[TASK] model 3 of an O vacancy near the interface of SiO₂ on polar 4H-SiC faces, 2.7 Å into the amorphous SiO₂ from interface 1, the Si face (0001) of 4H-SiC against SiO₂, site bonded to 2 Si (remark: one site in one model; the same calculation in HSE06 missed its lab check): transition level above valence band of 4H-SiC (+2/0) = 0.16 eV
[TASK] missing Si atom near the Al₂O₃/4H-SiC(0001) interface, in 4H-SiC, 1.4 Å from C-face Al₂O₃/4H-SiC(000-1) interface 2, site coordinated by 4 C (remark: one site in one model; a metastable level in HSE06; the defect moves or rebonds away from this site; includes a wider rearrangement of the stack; not converged with the cell's size; the same calculation in HSE06 missed its lab check): transition level above valence band of 4H-SiC (+2/+1) = 2.46 eV